Q: What does r2SCAN+rVV10 give for a-Sn0.56Zn0.23Si0.21O1.77 (remark: a learned potential made the glass)?
A: The ρ is 5.493 g/cm³, the Young's modulus (Y) is 103.372 GPa, the mean coordination of the cations is 5.056, the bond length (mean) is 1.974 Å and the energy of formation ΔEf is -1.959 eV per atom.

Task: estimate the r2SCAN meta-GGA result for Ni0.6Fe0.34Cu0.06 metallic glass (remark: a learned potential made the glass).
Answer: ρ 8.518 g/cm³, mean coordination number (MCN) 12.245, bond length (mean) 2.514 Å and energy of formation ΔEf 0.065 eV per atom

Q: What does r2SCAN meta-GGA give for Fe0.83B0.17 metallic glass (remark: a learned potential made the glass)?
A: The ρ is 7.418 g/cm³, the mean coordination number (MCN) is 12.339, the bond length (mean) is 2.490 Å and the energy of formation ΔEf is 0.045 eV per atom.

Task: estimate the r2SCAN+rVV10 result for a-Ta0.79Si0.21O2.4 (remark: a learned potential made the glass).
Answer: ρ 6.483 g/cm³, Young's modulus (Y) 90.563 GPa, mean coordination of the cations 5.257, bond length (mean) 1.897 Å and energy of formation ΔEf -3.000 eV per atom

Q: What does r2SCAN+rVV10 give for a-Ga0.29In0.29Sn0.28Hf0.14O1.71 (remark: a learned potential made the glass)?
A: The ρ is 6.767 g/cm³, the Young's modulus (Y) is 119.027 GPa, the mean coordination of the cations is 5.524, the bond length (mean) is 2.058 Å and the energy of formation ΔEf is -2.114 eV per atom.

Q: What does r2SCAN+rVV10 give for a-Ge0.44Te0.35Ag0.21 (remark: a learned potential made the glass)?
A: The ρ is 6.250 g/cm³, the Young's modulus (Y) is 41.251 GPa, the mean coordination number (MCN) is 4.287, the bond length (mean) is 2.722 Å and the energy of formation ΔEf is 0.088 eV per atom.

Task: estimate the r2SCAN+rVV10 result for a-InSnOx (In:Sn = 92:8) (remark: a learned potential made the glass).
Answer: ρ 6.911 g/cm³, Young's modulus (Y) 117.848 GPa, mean coordination of the cations 5.638, bond length (mean) 2.158 Å and energy of formation ΔEf -1.784 eV per atom

Task: estimate the r2SCAN+rVV10 result for a-Zr0.93Ta0.07O2.04 (remark: a learned potential made the glass).
Answer: ρ 5.775 g/cm³, Young's modulus (Y) 129.469 GPa, mean coordination of the cations 6.604, bond length (mean) 2.130 Å and energy of formation ΔEf -3.605 eV per atom

Q: What does r2SCAN+rVV10 give for a-Ta0.58Bi0.19Ti0.16Hf0.07O2.2 (remark: a learned potential made the glass)?
A: The ρ is 7.62 g/cm³.

Q: What does r2SCAN+rVV10 give for a-Si0.84Zn0.16O1.84 (remark: a learned potential made the glass)?
A: The ρ is 2.566 g/cm³, the Young's modulus (Y) is 68.452 GPa, the mean coordination of the cations is 3.948, the bond length (mean) is 1.669 Å and the energy of formation ΔEf is -2.793 eV per atom.

Q: What does r2SCAN+rVV10 give for amorphous Zr48Ti21Ga16Al15 oxide (remark: a learned potential made the glass)?
A: The ρ is 4.833 g/cm³, the Young's modulus (Y) is 138.174 GPa, the mean coordination of the cations is 5.745, the bond length (mean) is 2.025 Å and the energy of formation ΔEf is -3.279 eV per atom.

Q: What does r2SCAN+rVV10 give for amorphous Hf57Zr27Si16 oxynitride with 18% N (remark: a learned potential made the glass)?
A: The ρ is 7.537 g/cm³, the Young's modulus (Y) is 139.553 GPa, the mean coordination of the cations is 5.936, the bond length (mean) is 2.079 Å and the energy of formation ΔEf is -3.188 eV per atom.